Li3GdAs2 (P-3m1) was studied in PET-OMat-S (machine-learned potential), where its frequency of the lowest Γ-point optical mode (negative values denote imaginary frequencies) equals 109.7 cm^-1.